DFT results

* tungsten (Im-3m, no. 229), P trapped at a vacancy, phosphorus with 14 W in its first coordination shell: DFT-r2SCAN (remark: not checked against measurements) binding energy of interstitial P to the vacancy (positive if they attract, without zero-point energy) 7.93 eV, binding energy of interstitial P to the vacancy (positive if they attract, with zero-point energy) 8.00 eV
* copper dialuminide (I4/mcm, no. 140), P trapped at a vacancy of Al, P with 2 Cu and 4 Al neighbors: r2SCAN+rVV10 on rescaled r2SCAN geometries (remark: not checked against measurements) binding energy of interstitial P to the vacancy (positive if they attract, without zero-point energy) 1.97 eV, binding energy of interstitial P to the vacancy (positive if they attract, with zero-point energy from r2SCAN) 1.99 eV